| crystal | space group | system | theory | remark | result |
|---|---|---|---|---|---|
| MgZnGa<sub>2</sub>Al<sub>2</sub>O<sub>8</sub> | No. 44 | -1% (001) biaxial strain | DFT-HSE06 | - | average volume per atom 10 Å3/atom |
| C40 CrSi<sub>2</sub> | - | uniaxial [0001] strain of -1% | SevenNet-l3i5 (machine-learned potential) | - | strain energy 0.867 meV atom⁻¹; axial stress under uniaxial loading (tensile positive) -2.345 GPa |
| Al<sub>2</sub>Ti<sub>2</sub>O<sub>7</sub> | No. 15 | uniaxial [001] strain of +2.25%, laterally clamped | DFT-PBEsol | doubtful | harmonic mean of the directional hole effective masses 2.343 m_0 |
| NbNi<sub>3</sub> | No. 194 | - | DFT-r2SCAN | - | electronic density of states near the Fermi level (within about 0.2 eV) 0.528 states/eV per atom; total-energy difference E − E_I4/mmm 9.70 meV atom⁻¹ |